First-principles data

the reaction Al(CH3)I* → AlI* + CH3* on Al-terminated D023-ZrAl3(110) by optB88-vdW//rev-vdW-DF2 (remark: the same calculation in rev-vdW-DF2 missed its lab check) -> activation barrier from the adsorbed reactant 0.41 eV
C₂H₂* → 2 CH* on Rh(100) by rev-vdW-DF2 (remark: this method missed its lab check) -> activation barrier from the adsorbed reactant 1.21 eV, energy of the transition state relative to the gas-phase reactant -2.13 eV